Ba2BiNbO6 (space group #146) by DFT-PBEsol -> lattice constant a 5.958 Å, lattice constant c 16.34 Å
Ca2Pt4Zn3Ga (space group #115), neutral V_Zn (4-fold site), 30-site supercell by DFT-PBEsol -> density of states within about 0.4 eV of the Fermi level 0.332 states/eV per atom
Fr2HgF2Cl2 (space group #139), (100) surface, thickness t = 7.4 Å by PET-MAD-S 1.6 (machine-learned potential) -> surface energy 0.29 J/m²
stannite Cu2CdSnTe4, Zr_Cd, 1 in every 4 substituted by DFT (r2SCAN) (remark: doubtful) -> substitution energy -0.26 eV